formula, symmetry, system, method, remark, result
rhombohedral Na3CrH6, "R-3, No. 148", "point defect Cd(Cr), 1 out of 7", PBEsol+DMFT, -, largest local d moment surviving at long times in the paramagnet 3.285 μB; largest equal-time local magnetic moment of any d shell 3.461 μB
orthorhombic TaMoSi, "Pnma, No. 62", -, PBEsol+DMFT, -, largest local d moment surviving at long times in the paramagnet 0.139 μB; largest equal-time local magnetic moment of any d shell 1.718 μB; quasiparticle mass enhancement 1.064
tetragonal Fe5Co2Pd2Ni, "P4/mmm, No. 123", -, PBEsol+DMFT, -, largest local d moment surviving at long times in the paramagnet 2.553 μB; largest equal-time local magnetic moment of any d shell 2.770 μB
tetragonal Ba2FeBiO6, "I4/mmm, No. 139", "neutral point defect H(i), periodic cell with 30 atoms", PBEsol+DMFT, not the ground state, largest local d moment surviving at long times in the paramagnet 3.951 μB; largest equal-time local magnetic moment of any d shell 4.079 μB
tetragonal HfVAu4(101) surface, "P4/mmm, No. 123", film thickness 9.6 Å, PBEsol+DMFT, -, largest local d moment surviving at long times in the paramagnet 3.162 μB; largest equal-time local magnetic moment of any d shell 3.374 μB
hexagonal BaNiO3, "P6_3mc, No. 186", -, PBEsol+DMFT, -, largest local d moment surviving at long times in the paramagnet 0.009 μB; largest equal-time local magnetic moment of any d shell 1.181 μB
tetragonal Ba2SrRuO6, "I4/m, No. 87", -, PBEsol+DMFT, not the ground state, largest local d moment surviving at long times in the paramagnet 1.484 μB; largest equal-time local magnetic moment of any d shell 2.119 μB
monoclinic MnPt2Cu6(100) surface, "C2/m, No. 12", film thickness 5.3 Å, PBEsol+DMFT, not the ground state, largest local d moment surviving at long times in the paramagnet 3.680 μB; largest equal-time local magnetic moment of any d shell 3.803 μB